DFT results

| crystal | case | functional | remark | maximum energy along the proposed reaction path, relative to the adsorbed reactant [eV] |
|---|---|---|---|---|
| reaction Co(tmeda)Cl2* → Co(tmeda)Cl* + Cl* on Si-terminated CoSi2(111) precovered with 6.1 I per nm² | 1.49 nm² cell, tmeda: tetramethylethylenediamine | rev-vdW-DF2 | this method missed its lab check on clean surfaces' barriers; an adsorbed state may be short-lived; the layer rearranges into a higher form than its reference, and a lower one may exist; the search may have missed a lower arrangement of the layer; no saddle, and the path may rise further | 0.60 |